Computed values

AlSe (aluminium monoselenide) in P6₃/mmc, hexagonal by r2SCAN+rVV10 => elastic constant C11 99.9 GPa, elastic constant C12 27.0 GPa, elastic constant C13 8.9 GPa, elastic constant C33 33.7 GPa, elastic constant C44 7.9 GPa
Sc₅Sb₄Se in Immm, orthorhombic by r²SCAN => 4p-projected electron count per Se site in the occupied bands 4.8, mean energy of the filled selenium 4p states measured from the Fermi level -4.67 eV
lanthanum niobium oxide (LaNb₇O₁₉) in P321, trigonal by GW (G₀W₀@r2SCAN) => calculated band-gap energy 3.7 eV
ordered K₀.₅Na₀.₅TlBr₄ in I-4, tetragonal by r2SCAN+rVV10 => energy above hull (E_hull) 16 meV atom⁻¹, cohesive energy Ec 2.56 eV/atom, mass density 4.68 g/cc, DFT+SOC formation energy -1.004 eV/atom
Hf-Cr-Ni compound Hf₂CrNi₉ in P4/mmm, tetragonal by r²SCAN => Hf 5d projected DOS at the Fermi level (states/eV per Hf atom) 0.18, Cr 3d projected DOS at the Fermi level (states/eV per Cr atom) 2.70, Ni 3d projected DOS at the Fermi level (states/eV per Ni atom) 0.43
Ba-Pd-Sn compound Ba₃Pd₂Sn₃ in Cmcm, orthorhombic, 119Sn Mössbauer spectroscopy by r²SCAN => site-averaged isomer shift δIS (CaSnO₃ or SnO₂ reference) 1.98 mm/s
Ag₃PS₃ in P2₁/c, monoclinic by r²SCAN => energy offset between the first and second valence bands 0.00 eV
La-Ag-Al-Sn compound La₃AgAl₃Sn₂ in P-62m, hexagonal by r²SCAN => electronic density of states N(EF) with SO coupling 0.44 per eV per atom